Task: estimate the r2SCAN result for Si (Fd-3m, no. 227) (under [111] uniaxial compressive stress).
Answer: dilatation ΔV/V0 at an applied compressive strain of 0.8% -0.5 %, dilatation ΔV/V0 at an applied compressive strain of 2% -1.3 %, dilatation ΔV/V0 at an applied compressive strain of 4% -2.6 %, dilatation ΔV/V0 at an applied compressive strain of 6% -3.8 %, dilatation ΔV/V0 at an applied compressive strain of 8% -5.1 % and dilatation ΔV/V0 at an applied compressive strain of 10% -6.3 %